Compound & Space group & Theory & V/N [Å³ per atom] \\
\hline
SnCdH$_{3}$F$_{3}$ & Pmmm & PBEsol & 16.7 \\
Y3TlZnP4 & P-43m & BLYP & 31.9 \\